Calculated properties

Formula	Functional	Interfacial energy per unit area (γ_int) [J/m²]
ScB2 contact on diamond (110)	r²SCAN	4.33
NiSb2 contact on diamond (111)	r²SCAN	3.51
RhO2 contact on GaP (110)	r²SCAN	-3.24
CoSi on AlGaN2(0001)	r²SCAN	1.90
VPt2 on Cd2SeTe(001)	r²SCAN	1.11
ZrIr2 contact on SiGe (100)	r²SCAN	0.38
Nb3Pt contact on c-BN (110)	r²SCAN	3.72
TiSi contact on Si (100), with N segregated at the interface	r²SCAN	1.27
RhBi2 on Si(111)	r²SCAN	-0.03
PtSn contact on Ge (111)	r²SCAN	0.29
TaIr contact on InAlP2 (001)	r²SCAN	0.86
Zr5Si3 on Si(111), with segregated As	r²SCAN	0.54